hybrid DFT (HSE06) gives As1 In3 P2 (P-4m2) (ordered P-4m2 structure with 22% unlike-atom pairs) a relative energy vs. the P-4m2 ordering with 44% heteroatomic pairs of -0.497 meV/atom.